DFT results

HSE06@PBE predicts that NaLiNb2O6 [R3, no. 146] (biaxial ε_∥ = +3.6%, (0001) plane) has a theoretical lowest direct bandgap of 4.888 eV. PBE0@PBE gives YAl3N4 [Cmmm] (+3% biaxial strain in the (001) plane) a theoretical lowest direct bandgap of 3.660 eV. HSE06@PBE predicts that Si5GeN8 [Cc] (+2% biaxial strain in the (001) plane, other dimensions held) has a theoretical lowest direct bandgap of 5.412 eV. GW (G0W0@PBE) gives zinc blende GaN (uniaxial [001] strain of +2.4%) a theoretical lowest direct bandgap of 2.291 eV. When unstrained GaN (cubic, F-43m) is measured, the band gap is 3.3 eV. GW (G0W0@PBEsol) predicts that B6N5P [R3] (-3.6% biaxial strain in the (0001) plane) has a theoretical lowest direct bandgap of 4.628 eV. HSE06 gives luzonite AlGa3As4 [P-43m] a theoretical lowest direct bandgap of 1.171 eV. Experimentally, Ga0.75Al0.25As (alloy, F-43m) has a band gap of 1.81 eV (film, 300 K, direct, reflectivity). HSE03 gives CuPt-ordered Ga0.5Al0.5As ([0001] axis strained by -2.25%, remaining dimensions unchanged) a theoretical lowest direct bandgap of 1.579 eV. PBE0 gives SI2 [P4_2/mnm, no. 136] (in the SeI2 lattice) a theoretical lowest direct bandgap of 2.365 eV. PBE+D3(BJ) gives ordered WS1.75Se0.25 [P3m1, no. 156] a theoretical lowest direct bandgap of 1.370 eV. mBJ gives Pb2TiHfO6 [P4/mmm, no. 123] a theoretical lowest direct bandgap of 2.318 eV. HSE06@PBE gives MgAl2HfO6 [R32, no. 155] a theoretical lowest direct bandgap of 5.551 eV. HSE06 predicts that OsTeSe [Pmn2_1, no. 31] has a theoretical lowest direct bandgap of 1.564 eV. GW (G0W0@PBE) gives wurtzite Si0.5Ge0.5 (biaxial ε_∥ = -2.4%, (0001) plane) a theoretical lowest direct bandgap of 1.377 eV. HSE06@PBE predicts that HfGe2Si3N8 [C2, no. 5] (biaxial ε_∥ = -1%, (001) plane) has a theoretical lowest direct bandgap of 3.373 eV. HSE06 gives Li2PbGeS4 [I-4, no. 82] a theoretical lowest direct bandgap of 2.618 eV. PBE0@PBE predicts that HgZn5S6 [P3m1] has a theoretical lowest direct bandgap of 2.749 eV.